Computed values

monoclinic Li$_2$H$_6$S$_3$O in Cm, no. 8
functional: r²SCAN+D3(BJ)
conduction-band effective mass: 0.60 m0

rhombohedral CdIn$_2$PbO$_6$ in R3, no. 146
functional: DFT-LDA
remark: doubtful: the gap is so narrow that the bands may be inverted
conduction-band effective mass: 0.11 m0